First-principles data

B3LYP-D4/C-PCM with no outer waters gives [Pt(NO3)(H2O)3]+ in water (square planar, singlet, ligand bound by 1 O; ligand, in any protonation state: nitrate) a bond length from Pt to the ligand's O of 2.017 Å, a shortest bond length from Pt to water of 2.035 Å and a longest bond length from Pt to water of 2.050 Å.